First-principles data

titanium osmium boride (Ti3OsB4) (Amm2) | DFT-PBEsol | shear modulus 186 GPa | Young's modulus 451 GPa
sodium rhodium arsenide (NaRh6As4) (P-6m2) | DFT (r2SCAN) | shear modulus 67 GPa | Young's modulus 180 GPa
ScHf2N3 (Immm) | DFT (r2SCAN) | shear modulus 186 GPa | Young's modulus 450 GPa
BaGeSi3O9 (P-6c2) | DFT (r2SCAN) | shear modulus 70 GPa | Young's modulus 180 GPa